Computed values

When HfTaWMo (space group Cmm2) is calculated with DFT (r2SCAN), the bulk resistivity at room temperature is 18.1 uOhm cm.